r2SCAN predicts that HfTiZr₂N₄ (Cm) ((1+1) SL) has a volume of 11.4 A^3/atom.
PBE gives FeNiSeTe (P-6m2) ((2+2) SL) a volume of 17.5 A^3/atom.
PBE+D3(BJ) predicts that a sheet of HfSeTe (two layers, parallel, Te over Te) has a density of states N(E) averaged over approximately E_F ± 0.2 eV of 0.217 states/eV per atom and an interlayer binding energy E_b of the two sheets of 0.442 J/m².
r2SCAN gives Pb₂Cd₂Se₂TeS (Pc) ((2+2) SL) a ΔE_f of -0.60 eV atom⁻¹.
HSE06@PBE gives a nanosheet of GaSe (bilayer, 180° twist, Se on top of Se) an ionisation energy of 6.04 eV.
LDA predicts that TiReS₂Se₂ (P3m1) has a theoretical band gap of 0.00 eV.
SevenNet-0 (machine-learned potential) gives WMoCo6 (P-6m2) an elastic tensor component C44 of 65.74 GPa and a highest zone-center phonon frequency of the computed cell of 281.1 cm-1.
PBEsol gives ScVGaAs (Pmn2₁) a theoretical band gap of 0.00 eV.
PBE predicts that Cu2Co2N (P4/mmm) (remark: doubtful) has a ΔE_f of 0.37 eV atom⁻¹.
PBE+D3 gives a nanosheet of InPN₂ (bilayer, parallel stacking, N over N) a theoretical band gap of 0.00 eV.
PBEsol predicts that HgPbMg₂Se₄ (P3m1) ((2+2) SL) has a ΔE_f of -0.70 eV atom⁻¹.
r2SCAN gives a nanosheet of SnBiSbS₄ (2L, θ = 180°, S aligned over a deeper S atom) (remark: doubtful) an ionisation energy of 5.82 eV.
PBEsol predicts that thiogallate-type CdAl₂S₄ has an average electron effective mass of 0.25 m0.
B3LYP gives Y₆AlGaC₂ (R-3m) ((2+2) SL) a theoretical band gap of 0.53 eV.
AM05 predicts that LaPtGe (I4₁md) (remark: doubtful: it includes the strain energy of another functional's geometry) has a ΔE_f of -1.07 eV atom⁻¹.
PBE gives BaSrNbTiO₆ (P4mm) ((1+1) SL) a density of states N(E) averaged over approximately E_F ± 0.4 eV of 0.200 states/eV per atom.